DFT results

crystal; space group; case; method; remark; result
trigonal BaLaPd2Sb2; P-3m1, trigonal; P on the Sb site, 1-in-8 replacement; PBEsol; doubtful; density of states N(E) averaged over approximately E_F ± 0.4 eV 0.464 states/eV per atom
Hf3TiN4; P4/mmm; C substituting for N (next to 2 Hf and 4 Ti), 1 in 16; HSE06; -; density of states N(E) averaged over approximately E_F ± 0.4 eV 0.275 states/eV per atom
trigonal CN5NbTi5; P3m1, trigonal; neutral antisite N on the C sublattice, periodic cell with 48 atoms; HSE06; -; density of states N(E) averaged over approximately E_F ± 0.4 eV 0.301 states/eV per atom
orthorhombic As3In5N2; Imm2, orthorhombic; S on the As site (site 1 of 2), 1-in-9 replacement; r2SCAN; -; density of states N(E) averaged over approximately E_F ± 0.4 eV 0.115 states/eV per atom
monoclinic Nb2O3 (niobium(III) oxide); C2/c, monoclinic; Ta on the Nb site, 25% Ta substitution; AM05; -; density of states N(E) averaged over approximately E_F ± 0.4 eV 0.259 states/eV per atom
hexagonal Au2Nb; P6/mmm, hexagonal; -; WC; -; density of states N(E) averaged over approximately E_F ± 0.4 eV 0.372 states/eV per atom
tetragonal Ca2FeGe3Ir4; P-4m2, tetragonal; neutral Ge interstitial, periodic cell with 30 atoms; r2SCAN; not the ground state; "density of states N(E) averaged over approximately E_F ± 0.4 eV 0.436 states/eV per atom; spin polarization near the Fermi level -14.25 %; net spin magnetization integrated over the cell 9.295 μB; largest atomic spin magnetic moment 3.224 μB"
tetragonal CoZnZr2; P4/mmm, tetragonal; neutral Co-site vacancy, periodic cell with 32 atoms; PBEsol; -; "density of states N(E) averaged over approximately E_F ± 0.4 eV 0.826 states/eV per atom; spin polarization near the Fermi level 3.32 %; net spin magnetization integrated over the cell 0.479 μB; largest atomic spin magnetic moment 0.925 μB"
tetragonal CoGe3Ni4Y2; P-4m2, tetragonal; -; LDA; -; "density of states N(E) averaged over approximately E_F ± 0.4 eV 0.857 states/eV per atom; spin polarization near the Fermi level -18.84 %; largest atomic spin magnetic moment 1.387 μB"
rhombohedral Al3CuNi; R3m, rhombohedral; neutral Al-site vacancy (next to 6 Al, 3 Cu and 3 Ni), periodic cell with 35 atoms; N12; -; density of states N(E) averaged over approximately E_F ± 0.4 eV 0.384 states/eV per atom
Sc4RhPd2Ga; R-3m; Cu substituting for Pd, 1 in 8; PBEsol; -; density of states N(E) averaged over approximately E_F ± 0.4 eV 0.634 states/eV per atom
triclinic copper tungstate; -; Ir on the Cu site, 1-in-4 replacement; SCAN+rVV10; not the ground state; "density of states N(E) averaged over approximately E_F ± 0.4 eV 0.206 states/eV per atom; spin polarization near the Fermi level -87.33 %; net spin magnetization integrated over the cell 2 μB; largest atomic spin magnetic moment 0.578 μB"